## 4H-silicon carbide, magnesium on the carbon site (Mg_{C}), 4H phase, Mg displaced from the quasi-cubic C site into an interstitial-vacancy-like geometry, +4 charge state, 1×10²⁰ defects per cm³, without phonon-electron scattering, isotropic average
PBEsol (partly with r2SCAN force constants) + T-matrix and Boltzmann transport results
remark: the same calculation in r2SCAN missed its lab check on dopants that give free carriers; the defect's scattering is probably a little low; from a small supercell, whose images affect the defect strongly; rough, as an atom is too loosely held to be harmonic
κ_lat(200 K): 195 W m-1 K-1
κ_lat(400 K): 105 W m-1 K-1
κ_lat(600 K): 77.4 W m-1 K-1